First-principles data

MgNbCo2 [P4/mmm, no. 123]
functional: r²SCAN
net magnetic moment: 0.36 μB/atom